CdLiBN2 in No. 119; AM05+U (remark: without LO-TO splitting); highest optical phonon frequency at Γ: 1682 cm-1